Q: What does r2SCAN with HSE06 band edges give for Cs-site Ba in CsRb2CdH5 (space group I4/mcm)?
A: The (+1/0) charge transition level above the VBM is 3.44 eV and the donor ionization energy (+1/0) is 0.34 eV.

Task: estimate the PBE0 result for Si-site Mg next to an interstitial H atom in quartz (SiO2) (space group P3221) (remark: the host may rearrange around Mg_Si–H_i(+1)).
Answer: (+1/0) charge transition level above the VBM 1.97 eV

Q: What does r²SCAN give for the MgZrZn3(0 2 1) surface (space group Cmcm) (outermost layer Zn (out of ZrZn), subsurface Zr (out of ZrZn) and Zn)?
A: The surface formation energy is 1.55 J m-2.

Task: estimate the PBE0 result for O-site F next to an O interstitial in monoclinic Ga2O3 (remark: F_O–O_i(-1) has rearranged away from the named sites).
Answer: binding energy (F(O)^+1 + O(i)^-2 → (F(O)–O(i))^-1, positive = bound) 2.86 eV